DFT results

Calculations on the gas-phase reaction Zr(iPr)(OMe)3 → ZrH(OMe)3 + propene with transition-state theory on ωB97M-V//PBE0-D3(BJ) (remark: not checked against measurements) yield a log10 of the high-pressure rate constant in s⁻¹ (200 °C) of -2.5, a log10 of the high-pressure rate constant in s⁻¹ (300 °C) of 0.2 and a log10 of the high-pressure rate constant in s⁻¹ (400 °C) of 2.1.
With HSE06 on r²SCAN geometries, we obtain for an O atom (bonded to 2 In and 1 Zn; 3.02 Å from the defect) at an O vacancy holding two H (charge 0; as two H on metals; the missing O was bonded to 4 In; nearest metals In at 2.1 Å, In at 2.2 Å, In at 2.7 Å, In at 3.0 Å and In at 3.5 Å) in a-In-Zn-O (cation ratio In:Zn = 2:1) (remark: such values missed their lab check; a learned potential made the glass; the structure isn't a minimum in HSE06) a quadrupole coupling C_Q of ¹⁷O of 5.31 MHz.
With ωB97M-V//r²SCAN+rVV10, we obtain for the reaction O-H* + HfCp(NMe2)3 → O-Hf(C5H5)(NMe2)2* + HNMe2 (HfCp(NMe2)3 = (cyclopentadienyl)tris(dimethylamido)hafnium) at a full inhibitor layer of trichloro(propyl)silane (bound by Si(nPr)Cl3 + H* → SiC3H7Cl2* + HCl; 2.5 per nm²) on amorphous HfO₂ film surface with an areal OH density of 6.7/nm² (1.19 nm² cell) (remark: not checked against measurements; a higher saddle may lie on the way; a spectator ligand has slipped on or left its metal; an unconfirmed saddle; one patch of a glass that a learned potential made) a transition-state energy (relative to the separated reactants) of 1.81 eV, an activation barrier (from the adsorbed state) of 2.75 eV and a shift of the transition-state energy by the inhibitor (inhibited less uninhibited surface, each at its best site) of 3.62 eV.
Calculations on one NH3 molecule in phosphosilicate glass with one P to eight Si (modelled as Si32P4O74) with rev-vdW-DF2 on r²SCAN+rVV10 geometries (remark: not checked against measurements; the glass is a bond-switching model; in some cells a lower path may be missing) yield a barrier to permeation (highest point of the easiest path through the glass, relative to the free gas, median over 5 cells) of 0.29 eV and a barrier to diffusion (highest point of the easiest path through the glass, relative to the lowest site, median over 5 cells) of 1.05 eV.
With r²SCAN+rVV10, we obtain for the reaction O-SiMe3* + GaMe3 → O-GaMe2* + SiMe4 (inhibitor's displacement; following O-H* + SiMe3(NMe2) → O-SiMe3* + HNMe2; the grafted Si is bonded to one O of the surface) on alpha-cristobalite SiO₂ (101) surface, single silanol coverage 4.9 /nm² (1.63 nm² cell) a Bader charge of the reacting O atom at the transition state of -1.59 e, a Bader charge of the reacting Si atom at the transition state of 2.84 e, a Bader charge of the reacting Ga atom at the transition state of 1.45 e and a Bader charge of the reacting C atom at the transition state of -0.58 e.
Calculations on CH2NH adsorbed on Si-terminated TiSi(210) (axes b < c < a) with rev-vdW-DF2 (remark: this method missed its lab check) yield an adsorption energy (negative if bound) of -1.69 eV and a formation energy (against CH4(g), NH3(g) and H2(g)) of 0.71 eV.
Calculations on AbA/BaB/AcA/BaB/AbA-stacked 5-layer WSe₂ (sites lettered from the bottom, anions in capitals) with r²SCAN+rVV10 (remark: not checked against measurements) yield a theoretical band gap of 1.24 eV.
Calculations on an H atom (of a hydroxyl; nearest O at 0.968 and 2.37 Å; its O has Zn at 1.99 Å (which has 4 O), In at 2.19 Å (4 O)) at interstitial H (charge -1; as a hydroxyl; nearest metals In at 2.6 Å, Zn at 2.6 Å, Ga at 3.0 Å, Ga at 3.0 Å and Ga at 3.1 Å) in InGaZnO₄ in a low-density amorphous state at 5.24 g/cm³ with HSE06 on r²SCAN geometries (remark: such values missed their lab check, which had only other elements; a learned potential made the glass; metals trap two of the electrons, and in HSE06 such forms are almost never as stable as charge +1) yield a quadrupole coupling C_Q of ²H of 0.296 MHz and a field-gradient asymmetry η of 0.02.